{"compound": "tetragonal ordered In0.2Ga0.8Sb", "space_group": "I-4m2", "method": "HSE06", "theoretical smallest direct gap [eV]": 0.530, "hole mass (harmonic mean over directions) [m_e]": 0.071}
{"compound": "Ba2ZnF6", "space_group": "P-3m1", "method": "r2SCAN", "remark": "without LO-TO splitting", "highest zone-center phonon frequency [cm-1]": 452}
{"compound": "trigonal Hg2Cd4SeTe5", "space_group": "P3m1", "method": "GAM", "shear modulus (Hill average) [GPa]": 12.02, "Young's modulus (Hill average) [GPa]": 31.68, "elastic constant C11 [GPa]": 48.31, "elastic constant C12 [GPa]": 21.33, "elastic constant C13 [GPa]": 17.81, "elastic constant C33 [GPa]": 51.21}
{"compound": "cubic NbIrSi", "space_group": "F-43m", "method": "r2SCAN", "density [g/cm³]": 10.03, "mean distance to the nearest neighbour [Å]": 2.564, "lattice constant a [Å]": 5.920, "mean distance from the Ir site to its 8 nearest neighbours [Å]": 2.564}